Simulation summary

Compound & Space group & System & Theory & Result \\
\hline
Rb$_4$AuICl$_2$ & #10 & oxygen at the chlorine position (site 2 of 2), sublattice concentration 1/8 & DFT-r2SCAN & net spin moment of the cell 1 μB; largest spin moment on one atom 0.983 μB \\
Na2PtS2 & Cmc21 & (100) surface, 3.6 Å film & r²SCAN+rVV10 & electron affinity 2.83 eV \\
Fe$_3$SnGe & - & slab model of the (10$\bar{1}$1) surface, ~8 Å thick, indexed on the ordered crystal's axes, outermost Fe replaced by Co & DFT-r2SCAN & density of states within about 0.2 eV of the Fermi level 0.583 states/eV per atom; spin polarisation near the Fermi level -24.44 %; largest spin moment on one atom 2.562 μB \\
ScGe & #62 & - & DFT-r2SCAN & lattice constant a 7.484 Å; lattice constant b 3.750 Å; lattice constant c 5.427 Å; density 5.128 g/cm³; mean distance to the nearest neighbour 2.664 Å; shortest distance between two atoms 2.575 Å \\
Sn$_2$Si$_5$ & #12 & - & DFT-HSE06 & computed widest gap near the Fermi level 0.628 eV; computed gap between filled and empty levels 0.628 eV \\
Zr$_{10}$FeSb$_5$ & #5 & scandium at the zirconium position (6-fold site), sublattice concentration 1/20 & HSE12s & density of states within about 0.4 eV of the Fermi level 0.519 states/eV per atom; largest spin moment on one atom 3.464 μB \\
Sr$_2$SiO$_4$(100) surface & #11 & 10.4 Å thick film & DFT-r2SCAN & computed smallest direct gap 3.963 eV \\
K$_4$AgAuP$_2$ & #12 & neutral phosphorus vacancy defect, 32 atoms/cell & DFT-HSE06 & computed gap between filled and empty levels 0.000 eV \\